Calculated properties

Compound  Symmetry  System  Method  Electron affinity (EA) [eV]
BiInO₃  Pnma, No. 62  (001) facet, film thickness 5.6 Å  r2SCAN meta-GGA  2.79